DFT results

Crystal, Case, Method, Remark, Result
cyclo[CCHCHCH(O)CHCH] adsorbed on Mo(110), -, r2SCAN+rVV10//rev-vdW-DF2, the same calculation in rev-vdW-DF2 missed its lab check, "formation energy (against H2O(g), CH4(g) and H2(g)) 5.35 eV"
interstitial O in amorphous InGaZnO4 (cooled at 3 K/ps), "at a site where it rests at charge 0 as a peroxide ion, with O bonded to Zn at 1.97 Å, Ga at 2.11 Å, In at 2.29 Å, and O bonded to Zn at 2.08 Å, Zn at 2.14 Å, Fermi level at the conduction band minimum, against ½O2", HSE06, "a learned potential made the glass; not checked against measurements, and a related check on crystals missed; a single hole may be bound too weakly; one site in one model", formation energy (charge -1) 0.32 eV
CHCHCCO(ads) on Ir(111), -, r2SCAN+rVV10//rev-vdW-DF2, the same calculation in rev-vdW-DF2 missed its lab check, "formation energy (against CH4(g), H2O(g) and H2(g)) 4.84 eV"
O(ads) on Ru(0001) precovered with acac (C5H7O2) at 2.5 ligands/nm², "1.59 nm² cell, acac: acetylacetonate", rev-vdW-DF2, this method missed its lab check on clean surfaces, formation energy (against H2O(g) and H2(g)) -0.57 eV
Rh(EtCp) adsorbed on Rh(111), -, rev-vdW-DF2, this method missed its lab check, "formation energy (against Rh(s), CH4(g) and H2(g)) 5.96 eV"
Ti(HI)(NH)(ads) on TiN(100) with N/Ti termination, -, RPBE//rev-vdW-DF2, the same calculation in rev-vdW-DF2 missed its lab check, "formation energy (against Ti(s), HI(g), NH3(g) and H2(g)) 0.71 eV"
"CHCHCCHCH(ads) on TiSi₂(021) (C49 structure, Si termination, a < c < b)", -, RPBE//rev-vdW-DF2, the same calculation in rev-vdW-DF2 missed its lab check, formation energy (against CH4(g) and H2(g)) 6.38 eV